Computed values

Within MACE-MPA-0 (machine-learned potential), TaRh (Pmma) is found to have a formation enthalpy of -0.5 eV per atom. Within DFT (LDA), Pd4NiCu3 (P4/mmm, no. 123) is found to have a formation enthalpy of 0.0 eV per atom. MgZnC (F-43m, no. 216) (1 + 1 superlattice) was studied in PBEsol+D3, where its formation enthalpy equals 0.3 eV per atom. Mg2Hg4S4TeSe (Cm, no. 8) was studied in DFT-PBEsol, where its formation enthalpy equals -0.5 eV per atom. Ag3Al (Pmmn, no. 59) was studied in r²SCAN+rVV10, where its formation enthalpy equals 0.0 eV per atom. CaLaCu2Ge4 (Amm2, no. 38) was studied in PET-OMat-S (machine-learned potential), where its formation enthalpy equals -0.5 eV per atom. Within DFT-r2SCAN, Sr2Ag2PBi (P3m1) is found to have a formation enthalpy of -0.7 eV per atom. ZrSnSi2O8 (P2/c, no. 13) (2 + 2 superlattice) was studied in DFT-PBEsol, where its formation enthalpy equals -2.7 eV per atom. Within DFT-PBEsol, VWBC (Pmn21, no. 31) (1 + 1 superlattice) is found to have a formation enthalpy of -0.1 eV per atom. YTaN2 (P63/mmc) was studied in DFT (LDA) (remark: doubtful: it includes the strain energy of another functional's geometry), where its formation enthalpy equals -1.9 eV per atom. Ca2La2Zn2Al (R3m, no. 160) (4 + 4 superlattice) was studied in r²SCAN+SOC (remark: doubtful: it includes the strain energy of another functional's geometry), where its formation enthalpy equals -0.2 eV per atom. Within RPA@PBEsol, Co3Pt (P4/mmm) (remark: doubtful: it includes the strain energy of another functional's geometry) is found to have a formation enthalpy of -0.1 eV per atom.